First-principles data

Calculations on K4HgAs2 (space group R-3m) with r2SCAN+rVV10 yield a root mean square atomic displacement (K, ∥ c, 298 K) of 0.197 angstrom, an rms displacement of K perpendicular to c at 298 K of 0.166 angstrom, a root mean square atomic displacement (Hg, ∥ c, 298 K) of 0.134 angstrom, an rms displacement of Hg perpendicular to c at 298 K of 0.155 angstrom, a root mean square atomic displacement (As, ∥ c, 298 K) of 0.135 angstrom and an rms displacement of As perpendicular to c at 298 K of 0.157 angstrom.